Formula & Symmetry & Functional & Result \\
\hline
Hf$_{2}$MnRh & P4/mmm & HSE & density of states within about 0.2 eV of the Fermi level 0.181 states/eV per atom \\
H$_{3}$SBr & R3m & HSE06+D3 & lattice constant a 5.490 Å; lattice constant c 9.073 Å; density 2.419 g/cm³; mean distance to the nearest neighbour 1.556 Å; shortest distance from H to its first shell of neighbours 1.383 Å; longest distance from H to its first shell of neighbours 1.383 Å \\